Calculated properties

[PBEsol] Ga2Al3BN6 in R3, #146, neutral aluminum-site vacancy (VAl), 48-atom host supercell, chemical potentials taken from the elemental phases: defect formation energy = 8.9 eV
[GAM] PdZn8 in I4/mmm, neutral H interstitial, 27-atom cell, Zn-rich (remark: doubtful: it includes the strain energy of another functional's geometry): defect formation energy = 1.5 eV
[r2SCAN] MnCo3Al4 in P4/mmm, #123, neutral manganese-on-cobalt antisite (MnCo) (site 1 of 2), 32-atom host supercell, chemical potentials taken from the elemental phases (remark: doubtful): defect formation energy = 0.9 eV
[PBEsol] MgNi4Al8 in C2/m, #12, neutral nickel-on-aluminum antisite (NiAl) (10-fold site), 26-atom host supercell, chemical potentials taken from the elemental phases: defect formation energy = -0.4 eV
[r2SCAN+rVV10+SOC] ordered In0.25Ga0.75Sb in Pmm2, #25, neutral indium-on-gallium antisite (InGa) (site 1 of 2), 32-atom host supercell, chemical potentials taken from the elemental phases (remark: doubtful: it includes the strain energy of another functional's geometry): defect formation energy = 0.1 eV
[HSE06] TiNi9Sb2 in P4/mmm, neutral Ti vacancy, 48-atom cell, from the pure elements (remark: doubtful: it includes the strain energy of another functional's geometry): defect formation energy = 3.7 eV
[PBEsol] CaV4O8 in P1, #1, neutral interstitial oxygen (O_i), 26-atom host supercell, chemical potentials taken from the elemental phases (remark: doubtful: the cells may differ in a second way, such as a distortion that only some of them made, so their differences needn't come from the stated change): defect formation energy = -2.0 eV
[TM] ordered W0.5Mo0.5Rh in I4/mmm, #139, neutral rhodium-site vacancy (VRh), 32-atom host supercell, chemical potentials taken from the elemental phases (remark: doubtful: it includes the strain energy of another functional's geometry): defect formation energy = 4.0 eV
[PBEsol] In3GaAl4P8 in P3m1, neutral P vacancy (site 8 of 8), 48-atom cell, from the pure elements: defect formation energy = 4.0 eV
[PET-OMat-S (machine-learned potential)] Ca6Pd5Ag in Cmmm, #65, neutral palladium-site vacancy (VPd) (site 3 of 3), 36-atom host supercell, chemical potentials taken from the elemental phases: defect formation energy = 1.2 eV
[vdW-DF2] Y6ScGaN8 in R-3m, neutral Y interstitial, 48-atom cell, from the pure elements (remark: doubtful: it includes the strain energy of another functional's geometry): defect formation energy = 8.4 eV
[HSE06] ordered ZnS0.5Se0.25Te0.25 in Pmm2, #25, neutral sulfur-site vacancy (VS), 32-atom host supercell, chemical potentials taken from the elemental phases (remark: doubtful: it includes the strain energy of another functional's geometry): defect formation energy = 3.8 eV
[rVV10] Bi5SbSe2Te7 in P1, #1, neutral bismuth-on-tellurium antisite (BiTe) (site 6 of 7), 30-atom host supercell, chemical potentials taken from the elemental phases: defect formation energy = 1.2 eV
[PBEsol] SrLa2InN in P4/mmm, #123, neutral strontium-site vacancy (VSr), 30-atom host supercell, chemical potentials taken from the elemental phases: defect formation energy = 2.0 eV
[r2SCAN] Rb5NaO2Te in P4/mmm, neutral O vacancy, 36-atom cell, from the pure elements: defect formation energy = 3.0 eV
[PET-OMAD-S (machine-learned potential)] BaAuIn3 in I4mm, #107, neutral gold-on-indium antisite (AuIn) (5-fold site), 25-atom host supercell, chemical potentials taken from the elemental phases: defect formation energy = -0.1 eV
[r2SCAN+SOC] PtAg15 in P-6m2, neutral Ag interstitial, 32-atom cell, Ag-rich: defect formation energy = 3.5 eV
[r2SCAN+SOC] LaZrN2 in R-3m, #166, neutral nitrogen-site vacancy (VN), 28-atom host supercell, chemical potentials taken from the elemental phases (remark: doubtful: it includes the strain energy of another functional's geometry): defect formation energy = 3.7 eV
[mBEEF] ZnGa8Al2 in P4/mmm, neutral Ga vacancy (site 2 of 3), 33-atom cell, from the pure elements (remark: doubtful: it includes the strain energy of another functional's geometry): defect formation energy = 0.4 eV
[PBEsol] PbCdSn2Se4 in P-1, #2, neutral selenium-site vacancy (VSe) (next to 1 Cd, 2 Pb and 3 Sn), 32-atom host supercell, chemical potentials taken from the elemental phases: defect formation energy = 1.9 eV
[PBEsol] K4Ta3NbO12 in Im-3m, neutral Nb-on-Ta antisite, 40-atom cell, from the pure elements: defect formation energy = 0.7 eV
[rev-vdW-DF2] NbVW in Imma, neutral W vacancy, 36-atom cell, from the pure elements (remark: doubtful: it includes the strain energy of another functional's geometry): defect formation energy = 3.5 eV
[SCAN+rVV10] Cd3Hg2ZnTe6 in Pm, #6, neutral cadmium-on-tellurium antisite (CdTe) (site 1 of 6), 24-atom host supercell, chemical potentials taken from the elemental phases (remark: doubtful: it includes the strain energy of another functional's geometry): defect formation energy = 2.1 eV
[PET-OMAD-S (machine-learned potential)] HfTa3Nb2N6 in P3m1, neutral N interstitial, 48-atom cell, from the pure elements: defect formation energy = 3.9 eV